Computed values

| Compound | Space group | Case | Functional | γ_surf [J m⁻²] |
|---|---|---|---|---|
| TaMn2Pd9(001) surface | No. 139 | - | r²SCAN | 1.48 |
| Tl4As2S5(20-1) surface | No. 8 | - | r2SCAN+rVV10 | 0.25 |
| YZr2N2(001) surface | No. 71 | - | r²SCAN | 1.68 |
| YCoGa2 | Cmmm | (001) surface | r2SCAN+rVV10 | 1.65 |
| Pb2HfZrO6(02-21) surface | No. 146 | - | r²SCAN | 1.11 |
| LiZr2Sb3(112) surface | No. 115 | - | r2SCAN+rVV10 | 0.89 |
| ScAsS | P4/nmm | (001) surface | r2SCAN+rVV10 | 0.77 |
| Zn5Se4S(132) surface | No. 82 | - | r2SCAN+rVV10 | 0.58 |